| formula | space group | functional | remark | result |
|---|---|---|---|---|
| OsRhSbTeS2(010) surface | P21 | r²SCAN+rVV10 | may be polar | surface energy σ 1.36 J m-2 |
| SnHgCs2Se4 | P-1 | r²SCAN+rVV10 | - | net magnetic moment μ 0.00 μB/atom |
| OsCa15O16 | Cmcm | HSE06 | - | calculated band gap 3.36 eV |
| HfV11O18 | P1 | r²SCAN | - | ρ 5.57 g/cm3; E_hull (compound itself excluded from the hull) 10 meV atom⁻¹; cohesive energy 6.36 eV atom⁻¹; N(EF) 0.08 per eV per atom |
| NbMg2N3 | P21/c | r²SCAN | - | B0 167 GPa |
| Zn20Ge2Si18AsN39 | P1 | r²SCAN | - | shear modulus G 118 GPa; Young modulus 297 GPa |
| HoVO4 | I41/amd | G₀W₀@r²SCAN | 4f levels left out | calculated direct–fundamental quasiparticle gap difference (G₀W₀, electron–hole interaction neglected) 0.00 eV |
| Ti2HfO6 | P321 | r²SCAN+rVV10 | - | volume 10.8 A^3/atom |